Simulation summary

Within r²SCAN, an O atom (bonded to 1 In and 3 Zn; 3.73 Å from the defect) at interstitial H (charge -1; as H on metal; nearest metals Zn at 1.5 Å, In at 2.2 Å, Zn at 2.5 Å, In at 2.6 Å and Zn at 2.8 Å) in In-Zn-O in the amorphous phase (In:Zn at. ratio 1:2) (remark: such values missed their lab check; a learned potential made the glass; usually not the lowest form at this charge; includes a lasting rearrangement of the glass) is found to have an oxygen-17 quadrupolar coupling C_Q of -2.26 MHz and an asymmetry parameter of the nuclear quadrupole interaction of 0.40. An O atom (bonded to 2 In and 1 Ga; 2.63 Å from the defect) at an O vacancy holding one H (charge +1; as H on metal; the missing O was bonded to 4 In; nearest metals In at 2.0 Å, In at 2.3 Å, In at 2.6 Å, In at 2.6 Å and In at 3.5 Å) in amorphous In-Ga-Zn oxide (In:Ga:Zn = 4:1:1) was studied in LAK on r2SCAN geometries (remark: such values missed their lab check; a learned potential made the glass), where its oxygen-17 quadrupolar coupling C_Q equals 3.51 MHz. An O atom (bonded to 2 In and 1 Zn; 2.77 Å from the defect) at an O vacancy (charge +2; the missing O was bonded to 2 In and 1 Ga; nearest metals In at 2.5 Å, In at 2.6 Å, Ga at 2.6 Å, Ga at 3.2 Å and Zn at 3.2 Å) in amorphous InGaZnO4 (cooled at 3 K/ps) was studied in r²SCAN (remark: such values missed their lab check; a learned potential made the glass), where its oxygen-17 quadrupolar coupling C_Q equals 5.04 MHz and its asymmetry parameter of the nuclear quadrupole interaction equals 0.48. An O atom (bonded to 4 In; 3.98 Å from the defect) at interstitial H (charge +1; as a hydroxyl; nearest metals In at 2.7 Å, In at 2.8 Å, In at 3.1 Å, In at 3.2 Å and In at 3.2 Å) in amorphous In2O3 was studied in HSE06 on r2SCAN geometries (remark: such values missed their lab check; a learned potential made the glass; includes a lasting rearrangement of the glass), where its oxygen-17 quadrupolar coupling C_Q equals -2.26 MHz.